At the DFT-HSE06 level, Os on Hf's site in monoclinic HfO2 (space group P21/c) (charge +2, spin 1, about C1 symmetry, nucleus: Os with 7 O at 1.88 to 2.09 Å, part of the defect and with the most spin) (remark: transition-metal guests' couplings missed their lab check; much of the isotropic part may be the PAW potential's error; the PAW potential made test molecules' isotropic parts too large; the orbital term is left out, and may be large; the isotropic part lacks core polarization; in a test radical the isotropic part was over 25% off the all-electron value) shows an osmium-189 hyperfine tensor eigenvalue closest to zero of -262 MHz, a ¹⁸⁹Os A-tensor principal component (middle by magnitude) of -309 MHz and a largest-magnitude principal value of A(¹⁸⁹Os) of -356 MHz.